Computed values

KMgP (space group P4/nmm)
functional: DFT-r2SCAN
rms atomic displacement of potassium per Cartesian direction at 0 K: 0.064 Å
rms atomic displacement of magnesium per Cartesian direction at 0 K: 0.057 Å
rms atomic displacement of phosphorus per Cartesian direction at 0 K: 0.053 Å

Al4 Ba1 Ca1 O8 (space group #44)
functional: DFT-r2SCAN
Froehlich coupling parameter of the electron polaron: 2.68
E$_{b}$ (electron polaron): 147 meV
effective mass of the electron polaron: 0.72 m0
hole Fröhlich parameter α$_{h}$: 11.5
averaged LO-phonon energy E$_{LO}$: 53 meV